Simulation summary

| compound | symmetry | theory | me* [m_0] |
|---|---|---|---|
| ZrSnSi2O8 | Immm | DFT (PBE) | 0.34 |